First-principles data

Calculations on Pt_Se^{×} (site 1 of 4) in trigonal Pt3SnSe8 (space group P-3m1, no. 164) (36 atoms per supercell) with HSE06+D3(BJ) yield a density of states N(E) averaged over approximately EF ± 0.4 eV of 0.062 states/eV per atom. With HSE06+D3(BJ), we obtain for monoclinic W2HfO8 (space group C2/m, no. 12) a theoretical VBM–CBM gap of 5.10 eV. Calculations on D019 MoCo3 (space group P63/mmc) with WC yield a density of states N(E) averaged over approximately EF ± 0.2 eV of 0.820 states/eV per atom, a spin polarization ratio near the Fermi energy of 0.76 % and a max. atomic spin moment ms of 0.317 μ_B. Calculations on tetragonal In4AuNi (space group P4/mmm, no. 123) with BEEF-vdW yield a density of states N(E) averaged over approximately EF ± 0.2 eV of 0.368 states/eV per atom. With r²SCAN, we obtain for tetragonal Ni2PtFe2Mn(110) (space group P4mm, no. 99) (film 5.6 angstroms in thickness) (remark: not the ground state; doubtful: it includes the strain energy of another functional's geometry) a γ_surf of 2.08 J m-2. With HSE06, we obtain for Pb_V in rutile VO2 (site fraction 1/8) a density of states N(E) averaged over approximately EF ± 0.4 eV of 0.004 states/eV per atom, a total spin moment ms of the cell of 7 μ_B and a max. atomic spin moment ms of 0.953 μ_B. Calculations on tetragonal NbSr2O4 (space group I4/mmm, no. 139) with r²SCAN yield a density of states N(E) averaged over approximately EF ± 0.2 eV of 0.411 states/eV per atom. With LDA, we obtain for rhombohedral Ag2AuSr(11-20) (space group R3m, no. 160) (film 7.0 angstroms in thickness) a γ_surf of 1.16 J m-2. With r²SCAN+D4, we obtain for Ga_Si in orthorhombic Cu2SiSe3 (space group Cmc2_1, no. 36) (site fraction 1/6) a theoretical maximum gap around the Fermi energy of 0.899 eV and a theoretical E_gap (HOMO-LUMO) of 0.000 eV. Calculations on orthorhombic V2CaO5 (space group Pmmn, no. 59) with DD-RSH-CAM (remark: doubtful) yield a theoretical maximum gap around the Fermi energy of 4.931 eV. Calculations on a two-dimensional crystal of hexagonal LaFI2 (space group P6_3/mmc, no. 194) (4 ML) with rVV10 yield an IP of 6.49 eV. With r²SCAN, we obtain for S_P in NiAs-type AlP (space group P6_3/mmc, no. 194) (site fraction 1/24) a cell length a of 3.588 angstrom, a cell parameter along the c axis of 5.742 angstrom, an average distance from the dopant site to its 6 nearest neighbors of 2.577 angstrom and a relative change in mean atomic volume of 0.098 %.